Simulation summary

Calculations on a Ga atom (bonded to 6 O; to 5 O without the defect; 2.37 Å from the defect) at interstitial H (charge -1; as a hydroxyl; nearest metals Zn at 2.3 Å, Ga at 2.4 Å, Zn at 2.9 Å, Ga at 2.9 Å and Ga at 3.1 Å) in amorphous Ga-Zn mixed oxide with a molar Ga-to-Zn ratio of 2:1 with HSE06 on r2SCAN geometries (remark: such values missed their lab check; a learned potential made the glass; metals trap two of the electrons; includes a lasting rearrangement of the glass) yield a C_Q(⁷¹Ga) of -6.2 MHz.
With LAK on r2SCAN geometries, we obtain for a Ga atom (bonded to 4 O; 3.05 Å from the defect) at two interstitial H from a split H2 (charge 0; as one H on metal and a hydroxyl; the metals nearest to either H are Ga at 1.6 Å, Ga at 2.4 Å, Ga at 2.5 Å, Zn at 2.8 Å and Ga at 3.0 Å) in amorphous Ga-Zn mixed oxide with a molar Ga-to-Zn ratio of 5:1 (remark: such values missed their lab check; a learned potential made the glass) a C_Q(⁷¹Ga) of 13.7 MHz.
Calculations on a Ga atom (bonded to 4 O; 3.26 Å from the defect) at interstitial H (charge -1; as H on metal; nearest metals Ga at 1.5 Å, Ga at 3.0 Å, Ga at 3.0 Å, Ga at 3.2 Å and Ga at 3.3 Å) in amorphous In-Ga mixed oxide with a molar In-to-Ga ratio of 1:5 with LAK on r2SCAN geometries (remark: such values missed their lab check; a learned potential made the glass; usually not the lowest form at this charge) yield a C_Q(⁷¹Ga) of -12.5 MHz.
Calculations on a Ga atom (bonded to 3 O and 1 H; to 4 O without the defect; 1.75 Å from the defect) at an O vacancy holding two H (charge 0; as two H on metals; the missing O was bonded to 3 Ga; nearest metals Ga at 1.8 Å, Ga at 1.9 Å, Ga at 2.0 Å, Ga at 2.8 Å and Ga at 3.2 Å) in amorphous-phase Ga<sub>2</sub>O<sub>3</sub> with r2SCAN (remark: such values missed their lab check; a learned potential made the glass) yield a C_Q(⁷¹Ga) of 26.0 MHz and an EFG tensor asymmetry of 0.35.